DFT results

| crystal | functional | shortest distance to an Fe atom at the transition state of the lowest-barrier hop [Å] | adatom height at the transition state of the easiest hop, relative to the clean surface's outermost atom [Å] | Bader charge in the transition state (TS) of the easiest hop [e] | unsigned Hirshfeld spin moment of the adatom in the transition state for the easiest hop [Bohr magnetons] |
|---|---|---|---|---|---|
| H adatom on Fe(100) | RPBE | 1.74 | 0.95 | -0.41 | 0.01 |